Simulation summary

With r²SCAN, we obtain for NiPtZr2 (#11) a G of 47.5 GPa, a modulus of elasticity in tension of 130 GPa, a transverse contraction ratio of 0.37, a calculated density of 10.1 g/cc, a bulk modulus of 161 GPa and a universal anisotropy index A^U of 2.2.
Calculations on B4Fe5La2 (#69) with r²SCAN yield a G of 80.1 GPa, a modulus of elasticity in tension of 202 GPa, a transverse contraction ratio of 0.26, a calculated density of 7.05 g/cc, a bulk modulus of 140 GPa and a universal anisotropy index A^U of 0.42.